r²SCANh predicts that Mo₂WMgN₆ in R3m, #160 has a calculated least direct gap of 1.99 eV, a density of 8.51 g/cm³ and an energy above competing phases of 31 meV/atom.

GGA-PBEsol gives LaWB4 in Pbam a density of 8.95 g/cm³ and an energy above competing phases of 14 meV/atom.